Q: What does DFT (PBEsol) give for orthorhombic ScGaAl<sub>2</sub>N<sub>4</sub> (No. 65) (+1.5% uniaxial strain along [100], other dimensions held)?
A: The energy relative to the unstrained cell is 3.028 meV/atom and the uniaxial stress, positive in tension is 6.793 GPa.

Task: estimate the SOGGA result for tetragonal CaZrIr<sub>2</sub> (No. 123) (-4.5% biaxial strain in the (001) plane).
Answer: energy relative to the unstrained cell 57.22 meV/atom and mean in-plane stress, positive in tension -10.99 GPa